Simulation summary

At the r²SCAN+rVV10 level, the Co (10-10)/1L-antimonene junction (remark: the sheet didn't stay whole) shows an unrelaxed separation energy per unit area of 3.11 J m-2, a vertical separation dz at the interface of 1.82 Å, a WF of the contact of 4.81 eV and a ΔE_vac on adding the sheet of -0.434 eV.
According to r²SCAN+rVV10 with HSE06 band edges, BaBiO3 (111)/MgH2 (100) has a valence band lineup (film measured from the substrate) of 1.66 eV and a conduction band lineup (film measured from the substrate) of -2.63 eV.
According to r²SCAN+rVV10 with HSE06 band edges, NaF (100)/AlAs (110) has a valence band lineup (film measured from the substrate) of -4.69 eV and a conduction band lineup (film measured from the substrate) of 2.16 eV.
According to r²SCAN+rVV10, CaSe (100)/AlSb (110) has an interface separation energy of 0.517 J m-2, a d_min (film–substrate) of 2.53 Å and a dipole-induced potential shift at the interface of -1.22 eV.
At the r²SCAN+rVV10 level, RbCl (110)/RbLaO2 (10-14) shows an interface separation energy of 0.332 J m-2, a d_min (film–substrate) of 2.93 Å and a dipole-induced potential shift at the interface of 0.358 eV.
At the r²SCAN+rVV10 level, MoB (001)/KCl (100) (remark: this method failed a lab check: work of separation) shows an interface separation energy of 0.526 J m-2.
At the r2SCAN level, L21 Ni2TaAl shows a K0 of 211 GPa.
According to r²SCAN+rVV10, Y3Co2Te2 in #164 has a formation energy from the elements of -1.0 eV per atom.
According to r²SCAN+rVV10 with HSE06 band edges, Ta2N (0001)/hexagonal BN (0001) (remark: this method failed a lab check: a barrier's change between two metals on one substrate) has an n-SBH of 2.61 eV and a p-SBH of 2.90 eV.
According to r2SCAN, the Cd–Si (111) interface has an areal energy density of the interface of 0.781 J m-2.
According to r²SCAN+rVV10, GaSb (110)/rhombohedral GeTe (11-20), coincidence cell 2 has an interface separation energy of 0.608 J m-2, a d_min (film–substrate) of 2.48 Å and a dipole-induced potential shift at the interface of -0.237 eV.
According to r²SCAN+rVV10, Re (0001) on MoN-terminated MoN (11−20) has a work of interfacial separation per unit area of 4.38 J m-2, a work of adhesion (capped at twice the metal surface energy) of 4.38 J m-2, a θc of 68.6 degrees and a film–substrate separation of 1.99 Å.